Calculated properties

At the ωB97M-V//ωB97X-D3(BJ) level, the gas-phase electron-impact dissociative ionization GaH3(C2H4) + e⁻ → H⁺ + GaH2(C2H4) + 2e⁻ (remark: not checked against measurements) shows a thermochemical threshold at 0 K of 16.44 eV.
According to r2SCAN+rVV10, anatase TiO2 with 1 Y for Ti and 1 P for Ti in 8 formula units (lowest arrangement found, stress-free, space group Cm) (remark: not checked against measurements; the anatase cell is partly reconstructed) has a fractional contribution of oxygen to the valence band edge of 0.95 and a proportion of the conduction band edge derived from titanium states of 0.97.
According to rev-vdW-DF2, Si* + WBr5* → SiBr* + WBr4* on Si-terminated tetragonal WSi2(112) (remark: this method puts whole depositions too far uphill; the surface itself rearranges) has a ΔE of reaction with adsorbates at infinite separation of -0.07 eV.
At the transition-state theory on HSE06-D3(BJ) on r2SCAN+rVV10 geometries level, one Se atom on free-standing graphene with a single C vacancy (remark: not checked against measurements; only between two bound sites, not for getting free; rough, by a factor of ten or more; no tunnelling) shows a log10 of the rate constant in s⁻¹ for crossing the barrier through the sheet from the landing site at 25 °C of -55.3 and a log10 of the rate constant in s⁻¹ for crossing the barrier through the sheet from the landing site at 400 °C of -17.5.
At the DFT-r2SCAN level, AuAl2 (Fm-3m) (fluorite-type structure, in tension along [111], other stresses relaxed) shows a Young's modulus E in the linear elastic regime of 142 GPa.
At the unimolecular rate theory on CCSD(T)//PBE0-D3(BJ) level, gaseous NHCHCHNH (10 Pa in 100 Pa of N2) (remark: the same calculation in ωB97M-V missed its lab check on main-group rates; faster routes may be missing) shows a log10(k_max / s⁻¹) for total one-step unimolecular decomposition at 100 °C, with k_max an upper bound of -36.3, a log10(k_max / s⁻¹) for total one-step unimolecular decomposition at 200 °C, with k_max an upper bound of -25.0, a log10(k_max / s⁻¹) for total one-step unimolecular decomposition at 300 °C, with k_max an upper bound of -17.6 and a log10(k_max / s⁻¹) for total one-step unimolecular decomposition at 400 °C, with k_max an upper bound of -12.5.
According to r2SCAN with semicore states, an O atom (bonded to 3 In at 2.08 to 2.11 Å) in amorphous oxide with a metal composition of In:Ga:Zn = 10:1:1 (pristine, quenched model 4) (remark: such values missed their lab check; a learned potential made the glass) has a ¹⁷O C_Q of 4.83 MHz.
According to harmonic transition-state theory on rev-vdW-DF2, the IrSi(011) surface step from H2O* + I* to HI* + OH* (terminating layer Si, crystal axes b < a < c) (remark: this method missed its lab check on barriers; a lower minimum lies just before the saddle; probably too high; no saddle, and the path may rise further) has a common logarithm of the rate constant of the forward reaction in s⁻¹ per site, at 200 °C and unit coverages of 9.7, a common logarithm of the rate constant of the forward reaction in s⁻¹ per site, at 300 °C and unit coverages of 10.4 and a common logarithm of the rate constant of the forward reaction in s⁻¹ per site, at 400 °C and unit coverages of 11.0.
At the scalar-relativistic r2SCAN level, a neutral Ge atom interacting with a neutral Sb atom in vacuum (lowest state identified, spin-unrestricted SCF) shows a ⟨S²⟩ value at R = 2.2 Å of 0.76.
According to HISS, the S_O defect in corundum (Al2O3) (net magnetization 0 μB (q = +2), 1 μB (q = +1)) (remark: one charge is never the lowest (negative U); a lower electronic state was found; such values missed their lab check) has a vertical emission energy for radiative electron capture at charge state +2 of 3.25 eV and a vertical hole photoionization energy of the defect in charge state +2 of 6.20 eV.
According to rev-vdW-DF2, AlMe2Cl on the (10-10) face of bare Ru (intact molecule, surface coverage 1.09 nm^-2) (remark: the same calculation in r2SCAN+rVV10 missed its lab check; at best metastable, as a reacted form is lower in r2SCAN+rVV10) has an adsorption energy relative to half a free dimethylaluminium chloride molecule, [AlMe2Cl]2 of -2.02 eV.
According to transition-state theory on ωB97M-V//r2SCAN+rVV10, the reaction SiMe3(NHSiMe3) → hmds* + H* (by N-H scission, opening one of the surface's Si-O bonds; SiMe3(NHSiMe3) = hexamethyldisilazane) on a-SiO2 (4.1 OH/nm²) (1.45 nm² surface unit cell, gas-phase pressure of 10 Pa) (remark: r2SCAN+rVV10 missed its lab check on sticking probabilities; one patch of a glass that a learned potential made; the adsorbed and transition states count from slightly different forms of the surface; the product can fall back, so it assumes a further step that takes 1 s; the slab has a lower form; with estimated vibrations) has a log₁₀ of the net reaction rate per surface site (s⁻¹) at 150 °C, side reactions ignored of -9.9, a log₁₀ of the net reaction rate per surface site (s⁻¹) at 250 °C, side reactions ignored of -11.2, a log₁₀ of the net reaction rate per surface site (s⁻¹) at 350 °C, side reactions ignored of -12.0 and a log₁₀ of the net reaction rate per surface site (s⁻¹) at 450 °C, side reactions ignored of -12.6.